Computed values

formula  functional  shortest bond from adsorbate C to surface Hf [Å]  longest C-C bond length within the adsorbate [Å]
cyclic C(CH3)CH2CH2CH2CH adsorbed on the Si-terminated HfSi(210) surface (lattice parameters b < c < a)  rev-vdW-DF2  2.78  1.54